Task: estimate the GGA-PBEsol result for the (010) surface of Ga3Al3Sb2PAs3 [Cm] (12.3 Å film).
Answer: valence band maximum below the vacuum level 4.95 eV

Task: estimate the rev-vdW-DF2 result for Bi1 Lu1 O1 S2 [P4/nmm].
Answer: cell volume per atom 21.0 Å³/atom

Q: What does r²SCAN give for Y3MnAl3Ge2 [P-62m] (remark: doubtful)?
A: The shear modulus (VRH average) is 66.78 GPa, the VRH Young's modulus is 158.5 GPa, the elastic stiffness coefficient c11 is 150.1 GPa, the elastic stiffness coefficient c12 is 42.25 GPa, the elastic stiffness coefficient c13 is 51.94 GPa and the elastic stiffness coefficient c33 is 168.6 GPa.

Q: What does GGA-PBEsol give for P substituting for S in Pd3S [Cmcm] (1 in 8)?
A: The D(E) averaged from about 0.4 eV below to about 0.4 eV above E_F is 0.566 states/eV per atom.

Task: estimate the r²SCAN result for substitutional Sn on the In site (Sn_In) (11-fold site) in In3 Pt2 [P-3m1] (on 1 of 18 sublattice sites).
Answer: lattice parameter along the a axis 4.567 Å, c-axis lattice parameter 5.579 Å, average distance from the dopant site to its 11 nearest neighbors 3.028 Å and volume change per atom 0.177 %

Q: What does r2SCAN+rVV10 give for Hf3NiSi3 [C2/m]?
A: The D(E) averaged from about 0.4 eV below to about 0.4 eV above E_F is 0.410 states/eV per atom.

Task: estimate the GGA-PBEsol result for substitutional Re on the Mo site (Re_Mo) (site 6 of 7) in Mo13 Nb3 [Amm2] (on 1 of 26 sublattice sites).
Answer: D(E) averaged from about 0.4 eV below to about 0.4 eV above E_F 0.569 states/eV per atom

Q: What does GGA-PBEsol give for Au6 Bi5 In1 [R32]?
A: The D(E) averaged from about 0.4 eV below to about 0.4 eV above E_F is 0.399 states/eV per atom and the maximum zone-centre vibrational frequency of the computational cell is 157.4 cm-1.

Q: What does SG4 give for ordered Ta0.5Nb2.5W(100) [I4/mmm] (11.4 Å thick layer)?
A: The D(E) averaged from about 0.2 eV below to about 0.2 eV above E_F is 1.061 states/eV per atom.

Task: estimate the GGA-PBEsol result for substitutional Cu on the Co site (Cu_Co) in L12 TaCo3 (on 1 of 24 sublattice sites).
Answer: D(E) averaged from about 0.4 eV below to about 0.4 eV above E_F 1.041 states/eV per atom

Q: What does BLYP give for a neutral Ni-on-Cu antisite in Ni3CuAl2 [P4/mmm] (24-atom cell, from the pure elements) (remark: doubtful: it includes the strain energy of another functional's geometry)?
A: The formation enthalpy is 0.03 eV.

Q: What does SOGGA give for a slab cut parallel to the (10-10) plane of La3 Ni1 Pt2 Sn3 (film thickness ~13 Å, plane indexed on the ordered lattice)?
A: The workfunction is 2.84 eV.

Q: What does r²SCAN give for C1 Sc1 Te1 Y1(11-20) [P6_3mc] (7.3 Å thick layer)?
A: The electron affinity (EA) is 3.18 eV.

Q: What does PET-OMAD-S (machine-learned potential) give for Cd1 Hg1 Mg2 Se2 Te2 [P1]?
A: The bulk modulus B_0 is 42 GPa.

Task: estimate the vdW-DF2 result for substitutional Cu on the Os site (Cu_Os) in osmium monosilicide [Pm-3m] (on 1 of 16 sublattice sites).
Answer: D(E) averaged from about 0.4 eV below to about 0.4 eV above E_F 0.216 states/eV per atom

Q: What does rev-vdW-DF2 give for substitutional In on the Ag site (In_Ag) (site 1 of 2) in silver tetrathiophosphate [Pmn2_1] (on 1 of 12 sublattice sites) (remark: doubtful: it includes the strain energy of another functional's geometry)?
A: The substitution energy E_sub is -0.10 eV.